Calculated properties

compound; symmetry; case; functional; result
trigonal LiInSeS; P3m1; carriers: electrons; HSE06 with spin-orbit coupling where it matters, at 300 K; density of states effective mass for electrons m_de with the HSE06 hybrid functional 1.41 mₑ
monoclinic Ga2SeS; P2/m; -; r²SCAN+rVV10; calculated E_g 2.1 eV